{"compound": "tetragonal ordered Mg0.5Cd0.5I2", "space_group": "I-4", "system": "temperature: 300", "method": "PET-OMat, anharmonic (SCPH), on a structure that the potential relaxed and DFT didn't", "degree of anharmonicity σ at 300 K from SCPH with a machine-learning interatomic potential, neglecting zero-point vibrations": 0.35}
{"compound": "orthorhombic ordered Sc0.5Al0.5N", "space_group": "Pna21", "system": "temperature: 300", "method": "PET-MAD, anharmonic (SCPH), on a structure that the potential relaxed and DFT didn't", "degree of anharmonicity σ at 300 K from SCPH with a machine-learning interatomic potential, neglecting zero-point vibrations": 0.16}